Simulation summary

| crystal | symmetry | method | result |
|---|---|---|---|
| Pb3SnHf2O9 | P4/mmm | DFT (PBEsol) | E_form -2.25 eV per atom |
| ordered Cd0.5Zn0.5O | No. 26 | hybrid DFT (HSE06) | calculated band gap 1.53 eV |